First-principles data

Cu (Fm-3m), cleavage through a sheet of Se on Cu sites in the (111) plane, 4.52 Se per nm² or 1 per 4 primitive cells of the plane, neutral cell, cut between atomic planes 2.06 Å apart by r²SCAN → decohesion energy without relaxation at a separation of 0.25 Å beyond the equilibrium interplanar spacing 0.167 J m-2, decohesion energy without relaxation at a separation of 0.45 Å beyond the equilibrium interplanar spacing 0.436 J m-2, decohesion energy without relaxation at a separation of 0.65 Å beyond the equilibrium interplanar spacing 0.714 J m-2, decohesion energy without relaxation at a separation of 0.9 Å beyond the equilibrium interplanar spacing 1.024 J m-2, decohesion energy without relaxation at a separation of 1.4 Å beyond the equilibrium interplanar spacing 1.462 J m-2, decohesion energy without relaxation at a separation of 2.2 Å beyond the equilibrium interplanar spacing 1.802 J m-2
AlN (P63mc), cleavage through a sheet of Ga on Al sites in the (10-10) plane, wurtzite structure, 1.62 Ga per nm² or 1 per 4 primitive cells of the plane, neutral cell, cut between atomic planes 1.79 Å apart, with Al and N outermost on both sides by r²SCAN → energy per unit area to pull the two halves far apart without relaxation 5.888 J m-2
ruthenium (P6$_3$/mmc), decohesion at a (0001) layer of copper atoms substituting for ruthenium, Cu coverage 3.95 atoms nm⁻² or 1 per 4 primitive 1×1 cells, no net cell charge, cleavage through a 2.13 Å interlayer gap by r²SCAN → decohesion energy without relaxation at a separation of 0.25 Å beyond the equilibrium interplanar spacing 0.438 J m-2, decohesion energy without relaxation at a separation of 0.45 Å beyond the equilibrium interplanar spacing 1.095 J m-2, decohesion energy without relaxation at a separation of 0.52 Å beyond the equilibrium interplanar spacing 1.340 J m-2, decohesion energy without relaxation at a separation of 0.65 Å beyond the equilibrium interplanar spacing 1.793 J m-2, decohesion energy without relaxation at a separation of 0.9 Å beyond the equilibrium interplanar spacing 2.605 J m-2, decohesion energy without relaxation at a separation of 1.4 Å beyond the equilibrium interplanar spacing 3.822 J m-2
silicon (Fd-3m), decohesion between adjacent (111) planes, cut across the 2.36 Å interlayer gap by r²SCAN → decohesion energy without relaxation at a separation of 0.15 Å beyond the equilibrium interplanar spacing 0.103 J m-2, decohesion energy without relaxation at a separation of 0.3 Å beyond the equilibrium interplanar spacing 0.343 J m-2, decohesion energy without relaxation at a separation of 0.45 Å beyond the equilibrium interplanar spacing 0.649 J m-2, decohesion energy without relaxation at a separation of 0.6 Å beyond the equilibrium interplanar spacing 0.979 J m-2, decohesion energy without relaxation at a separation of 0.8 Å beyond the equilibrium interplanar spacing 1.418 J m-2, decohesion energy without relaxation at a separation of 1.05 Å beyond the equilibrium interplanar spacing 1.925 J m-2
calcium fluoride (Fm-3m), decohesion between adjacent (211) planes, fluorite phase, cleavage across a 1.11 Å interlayer gap, exposing calcium and fluorine on each face by r²SCAN → decohesion energy without relaxation at a separation of 1.4 Å beyond the equilibrium interplanar spacing 1.652 J m-2, decohesion energy without relaxation at a separation of 1.9 Å beyond the equilibrium interplanar spacing 2.065 J m-2, decohesion energy without relaxation at a separation of 2.6 Å beyond the equilibrium interplanar spacing 2.410 J m-2, decohesion energy without relaxation at a separation of 3.6 Å beyond the equilibrium interplanar spacing 2.640 J m-2, energy per unit area to pull the two halves far apart without relaxation 2.822 J m-2
hafnium oxide (P2$_1$/c), decohesion between adjacent (100) planes, baddeleyite cell, a < b < c, β = 100°, O/O-terminated cleavage through a 0.72 Å interlayer gap by r²SCAN → decohesion energy without relaxation at a separation of 1.4 Å beyond the equilibrium interplanar spacing 4.015 J m-2, decohesion energy without relaxation at a separation of 1.9 Å beyond the equilibrium interplanar spacing 4.527 J m-2, decohesion energy without relaxation at a separation of 2.6 Å beyond the equilibrium interplanar spacing 4.818 J m-2, decohesion energy without relaxation at a separation of 3.6 Å beyond the equilibrium interplanar spacing 4.940 J m-2, energy per unit area to pull the two halves far apart without relaxation 4.973 J m-2
titanium (P6$_3$/mmc), decohesion between adjacent (0001) planes, cut across the 2.32 Å interlayer gap by r²SCAN (remark: in r2SCAN the structure is unstable, or nearly so, even before it's strained; r2SCAN probably overstates the clean faces' magnetism) → decohesion energy without relaxation at a separation of 0.15 Å beyond the equilibrium interplanar spacing 0.064 J m-2, decohesion energy without relaxation at a separation of 0.3 Å beyond the equilibrium interplanar spacing 0.234 J m-2, decohesion energy without relaxation at a separation of 0.45 Å beyond the equilibrium interplanar spacing 0.483 J m-2, decohesion energy without relaxation at a separation of 0.6 Å beyond the equilibrium interplanar spacing 0.786 J m-2, decohesion energy without relaxation at a separation of 0.8 Å beyond the equilibrium interplanar spacing 1.239 J m-2, decohesion energy without relaxation at a separation of 0.95 Å beyond the equilibrium interplanar spacing 1.595 J m-2
Co (P63/mmc), cleavage through a sheet of Se on Co sites in the (0001) plane, 4.78 Se per nm² or 1 per 4 primitive cells of the plane, neutral cell, cut between atomic planes 1.98 Å apart by GGA-PBEsol → decohesion energy without relaxation at a separation of 2.2 Å beyond the equilibrium interplanar spacing 3.512 J m-2, energy per unit area to pull the two halves far apart without relaxation 3.780 J m-2
alumina (R-3c), decohesion between adjacent (10-11) planes, corundum lattice, split between atomic layers spaced by 0.44 Å, exposing oxygen on each side by r²SCAN → decohesion energy without relaxation at a separation of 1.05 Å beyond the equilibrium interplanar spacing 4.545 J m-2, decohesion energy without relaxation at a separation of 1.4 Å beyond the equilibrium interplanar spacing 5.661 J m-2, decohesion energy without relaxation at a separation of 1.9 Å beyond the equilibrium interplanar spacing 6.609 J m-2, decohesion energy without relaxation at a separation of 2.6 Å beyond the equilibrium interplanar spacing 7.196 J m-2, decohesion energy without relaxation at a separation of 3.6 Å beyond the equilibrium interplanar spacing 7.444 J m-2, energy per unit area to pull the two halves far apart without relaxation 7.505 J m-2
strontium titanate (Pm-3m), decohesion between adjacent (100) planes, cubic perovskite structure, cut between atomic planes 1.95 Å apart, with Sr and O outermost on one side and Ti and O on the other by r²SCAN (remark: in r2SCAN the structure is unstable, or nearly so, even before it's strained; may depend on the slab's thickness) → energy per unit area to pull the two halves far apart without relaxation 2.846 J m-2
iron (Im-3m), decohesion between adjacent (110) planes, cut across the 1.97 Å interlayer gap by GGA-PBEsol → decohesion energy without relaxation at a separation of 0.15 Å beyond the equilibrium interplanar spacing 0.178 J m-2, decohesion energy without relaxation at a separation of 0.3 Å beyond the equilibrium interplanar spacing 0.599 J m-2, decohesion energy without relaxation at a separation of 0.45 Å beyond the equilibrium interplanar spacing 1.153 J m-2, decohesion energy without relaxation at a separation of 0.6 Å beyond the equilibrium interplanar spacing 1.753 J m-2, decohesion energy without relaxation at a separation of 0.8 Å beyond the equilibrium interplanar spacing 2.534 J m-2, decohesion energy without relaxation at a separation of 1.05 Å beyond the equilibrium interplanar spacing 3.381 J m-2
Al (Fm-3m), cleavage through a sheet of Ti on Al sites in the (111) plane, 3.63 Ti per nm² or 1 per 4 primitive cells of the plane, neutral cell, cut between atomic planes 2.30 Å apart by r²SCAN → decohesion energy without relaxation at a separation of 2.2 Å beyond the equilibrium interplanar spacing 1.915 J m-2, energy per unit area to pull the two halves far apart without relaxation 2.128 J m-2
magnesium oxide (Fm-3m), decohesion between adjacent (311) planes, cleaved between atomic layers 0.63 Å apart, one surface O-terminated and the other Mg-terminated by r²SCAN (remark: may depend on the slab's thickness) → energy per unit area to pull the two halves far apart without relaxation 8.095 J m-2
purple plague (Fm-3m), decohesion between adjacent (110) planes, fluorite phase, cleavage across a 2.12 Å interlayer gap, exposing gold and aluminum on each face by r²SCAN → decohesion energy without relaxation at a separation of 0.15 Å beyond the equilibrium interplanar spacing 0.074 J m-2, decohesion energy without relaxation at a separation of 0.3 Å beyond the equilibrium interplanar spacing 0.263 J m-2, decohesion energy without relaxation at a separation of 0.45 Å beyond the equilibrium interplanar spacing 0.515 J m-2, decohesion energy without relaxation at a separation of 0.6 Å beyond the equilibrium interplanar spacing 0.792 J m-2, decohesion energy without relaxation at a separation of 0.8 Å beyond the equilibrium interplanar spacing 1.163 J m-2, decohesion energy without relaxation at a separation of 1.05 Å beyond the equilibrium interplanar spacing 1.589 J m-2
Ge (Fd-3m), cleavage through a sheet of interstitial H in the (111) plane, 14.31 H per nm² or 2 per primitive cell of the plane, neutral cell, cut between atomic planes 2.46 Å apart by r²SCAN (remark: the guests by themselves already part the crystal) → decohesion energy without relaxation at a separation of 2.2 Å beyond the equilibrium interplanar spacing -0.002 J m-2, energy per unit area to pull the two halves far apart without relaxation 0.003 J m-2
rhodium (Fm-3m), decohesion at a (111) layer of germanium atoms substituting for rhodium, Ge coverage 4.0 atoms nm⁻² or 1 per 4 primitive 1×1 cells, no net cell charge, cleavage through a 2.19 Å interlayer gap by r²SCAN → energy per unit area to pull the two halves far apart without relaxation 4.087 J m-2